Formula, Symmetry, measured, Method, Result
Magnéli phase V5O9, -, -, r2SCAN+rVV10, theoretical density 4.78 g/cc; decomposition energy (negative if stable) -1 meV atom⁻¹; cohesive energy per atom 6.31 eV atom⁻¹
AlB2-type ScB2, P6/mmm, density 3.67 g/cm³ (hexagonal), r2SCAN meta-GGA, theoretical density 3.67 g/cc; decomposition energy (negative if stable) -465 meV atom⁻¹; cohesive energy per atom 6.36 eV atom⁻¹; total density of states (TDOS) at EF 0.28 per eV per atom
O3-NaScO2, -, -, r2SCAN meta-GGA, theoretical density 3.58 g/cc; decomposition energy (negative if stable) -196 meV atom⁻¹; cohesive energy per atom 5.81 eV atom⁻¹
Rb3CoBr5, "Pnma, #62", -, r2SCAN+U+rVV10, theoretical density 3.85 g/cc; decomposition energy (negative if stable) -7 meV atom⁻¹
ZrTi2Bi, Cmcm, -, r2SCAN meta-GGA, theoretical density 7.86 g/cc; decomposition energy (negative if stable) -47 meV atom⁻¹; cohesive energy per atom 4.65 eV atom⁻¹; total density of states (TDOS) at EF 0.53 per eV per atom
CdIn2GeN4, "I-42m, #121", -, r2SCAN meta-GGA, theoretical density 6.83 g/cc; decomposition energy (negative if stable) 13 meV atom⁻¹; cohesive energy per atom 3.70 eV atom⁻¹
BaTcO3, "Pm-3m, #221", -, r2SCAN meta-GGA, theoretical density 7.17 g/cc; decomposition energy (negative if stable) -70 meV atom⁻¹; cohesive energy per atom 5.78 eV atom⁻¹
BiCl3 (bismuth chloride), "Pnma, #62", "BiCl3 (Pna21): density 4.75 g/cm³ (printed as specific gravity), cohesive energy 951.2 kJ/mol (298.15 K, enthalpy of atomisation at 298 K)", r2SCAN+rVV10, theoretical density 5.04 g/cc; cohesive energy per atom 2.84 eV atom⁻¹